rutile TiO2 [P42/mnm], Al on Ti's site, charge 0, spin 1/2, about C1 symmetry, nucleus: O with 3 Ti at 1.90 to 2.02 Å, 2.77 Å from the atom with the most spin, mean of 2 alike; r²SCAN on HSE06 geometries (remark: the sign means little, as η is near 1); nuclear quadrupole coupling constant of ¹⁷O: 1.31 MHz
α-cristobalite SiO2(101) with 4.9 single silanols per nm², etch step (*O)3Si(NH2) + HF(g) → (*O)3SiF + NH3(g) (HF replacing NH2), 1.63 nm² cell; transition-state theory on rev-vdW-DF2//r²SCAN+rVV10 (remark: r2SCAN+rVV10 missed its lab check on barriers); log10 of the reaction rate per free site in s⁻¹ from the gas phase at 1 Torr and 250 °C: 0.2; log10 of the reaction rate per free site in s⁻¹ from the gas phase at 1 Torr and 600 °C: 1.0; log10(k/s⁻¹) for barrier crossing from the adsorbed state at 25 °C: -3.9; log10(k/s⁻¹) for barrier crossing from the adsorbed state at 250 °C: 3.3; log10(k/s⁻¹) for barrier crossing from the adsorbed state at 600 °C: 7.1
bare amorphous Al2O3, reaction Al(HCOO)* + HCOOH(g) → Al(HCOO)2* + H* (on O) at a top Al atom (originally bonded to 3 O), 1.11 nm² cell; HSE06-D3(BJ)//r²SCAN+rVV10 (remark: not checked against measurements; one patch of a glass that a learned potential made); reaction energy of the ligand uptake step: -2.58 eV
hydroxylated monoclinic HfO2(-111), with 2.3 terminal OH, 2.3 bridging OH and 2.3 H2O per nm², surface O atom (bonded to 3 Hf; 1.7 Å below the surface's top heavy atom; one of 6 alike); r²SCAN+rVV10; distance from O to its nearest bonded Hf neighbour: 2.15 Å; longest O–Hf bond: 2.18 Å
baddeleyite (ZrO2), silicon on the zirconium site (Si_Zr), total magnetic moment 1 μB for q = +1 and 0 μB for q = 0, metastable configuration at q = 0; DD-r²SCAN (remark: it has rearranged away from the named sites; the carrier changes its orbital on the way; the host also self-traps holes; such barriers missed their lab check, and real ones can be far lower); Marcus-theory energy barrier to hole capture, initial charge 0: 0.00 eV
Si(100)-(2×1):NH2,H (one pair per dimer, NH2 confined to one side of the dimer row), inhibitor layer of aniline (bound by aniline → C6H6N* + H*, opening a bond of the surface), 1.18 nm² of surface per supercell; HSE06-D3(BJ)//r²SCAN+rVV10 (remark: r2SCAN+rVV10 missed its lab check on layers' densities and losses; this layer may not form); saturation density of molecules, until sites are exhausted or further molecules bind over 0.5 eV more weakly than the first: 2.5 molecules per nm²
surface reaction CH3NC(CH3)NCH2_ads → CH3NC(CH3)NCH_ads + H_ads on single-crystal Ru(10-15); rev-vdW-DF2 (remark: this method missed its lab check); activation barrier relative to the adsorbed reactant: 0.74 eV; transition-state level on the energy profile, with the gas-phase reactant as zero: -3.00 eV
conversion of singlet octahedral [AlF3(H2O)3] to singlet trigonal bipyramidal [AlF3(H2O)2] in aqueous solution, reaction balanced with liquid water; ωB97M-V/SMD//B3LYP-D4 with no outer waters (remark: not checked against measurements); standard Gibbs energy change at 25 °C: 2.3 kJ/mol
K2Ni12As7 [P-6], relaxed using the r2SCAN functional; PBEsol + Boltzmann transport with a constant mean free path (remark: the same calculation in r2SCAN missed its lab check; the mean Hall coefficient's sign depends on the scattering that is assumed; so anisotropic that a polycrystal's value can lie far from the mean); 295 K ordinary Hall coeff. (low field, B along a, − for electrons, + for holes): -3.16 ×10⁻¹⁰ m³/C; low-field ordinary Hall coefficient RH at 295 K for B ∥ c: 1.31 ×10⁻¹⁰ m³/C; direction-averaged ordinary low-field Hall coefficient RH at 295 K (negative for electrons): -1.67 ×10⁻¹⁰ m³/C
N(CH3)2 adlayer on Si-terminated NbSi2(10-12), slab area 1.53 × 10⁻¹⁴ cm² per cell; rev-vdW-DF2 (remark: the surface itself rearranges; a forced packing, past saturation); φ (coverage 6.5 nm⁻²): 2.85 eV; mean Bader charge per adsorbate at 6.5 per nm²: -0.79 e; φ (coverage 7.2 nm⁻²): 2.91 eV; mean Bader charge per adsorbate at 7.2 per nm²: -0.77 e
thermal ALD cycle IrH(CO)4/purge/CH3CH2I/purge/H2/purge for Ir growth on Ir(111), doses: 10 Pa for 2 s then 100 Pa for 10 s then 100 Pa for 10 s, with 5 s purges; a mean-field microkinetic model on r²SCAN+rVV10//rev-vdW-DF2 (worse than guessing on published processes) (remark: this model missed its lab check; the model has no sink for the precursor's carbon, so any that stays limits growth; unlimited, CVD-like growth from an endless supply of gas, with solid C favoured); net Ir GPC at 100 °C: 2.6 atoms/nm²; net Ir GPC at 200 °C: 310 atoms/nm²; net Ir GPC at 300 °C: 34000 atoms/nm²; net Ir GPC at 400 °C: 120000 atoms/nm²
substitutional arsenic impurity on a host site 2.3 Å below the stepped (321) face of molybdenum; rev-vdW-DF2; vertical position of As above the clean surface's outermost atoms: -2.38 Å; As displacement from the ideal lattice site: 0.07 Å; shortest d(As–Mo): 2.60 Å; Bader net atomic charge Q(As): -0.57 e; greatest distance moved by a host atom: 0.12 Å
V_O defect in amorphous In-Ga-Zn oxide, In/Ga/Zn = 1/4/1, 174-atom cell, configuration 1; DFT-r2SCAN (remark: a learned potential made the glass; not checked against measurements; corrected for the glass's own relaxation; a lower path may be missing); effective long-range hopping barrier with the deepest site as energy zero, charge +2: 2.05 eV
antiparallel bilayer SnS2 with AbC AcB stacking, biaxial strain of +2%, stacking sequence read from the bottom up, capital letters denote anions; rev-vdW-DF2 (remark: not checked against measurements); potential step ΔV (upper minus lower vacuum): 27.4 mV; rigid-layer shear mode frequency: 21.8 cm^-1; interlayer breathing mode frequency in the rigid-layer approximation: 33.0 cm^-1; mean on-site electrostatic potential of the top layer with respect to that of the bottom layer: 27.4 mV
reactant complex of the gas-phase reaction HfCp2Cl2 + SiH3NHSiH3 → Hf(N(SiH3)2)CpCl2 + CpH, singlet; second reactant: a molecular model of an imide bridge; surface modeled: silicon nitride; ωB97X-D3(BJ); distance between the H and C atoms that become bonded in the reaction: 3.41 Å; H–C Mayer BO (bond made in the reaction): 0.00
cubic diamond (C), substitutional copper dopant (Cu_C), charge -2, spin 1/2, about Cs symmetry, nucleus: C with 4 C at 1.49 to 1.56 Å, 2.6 Å from the atom with the most spin, mean of 3 alike; r²SCAN on HSE06 geometries; integrated spin magnetization in the atom's Voronoi volume: -0.003 electrons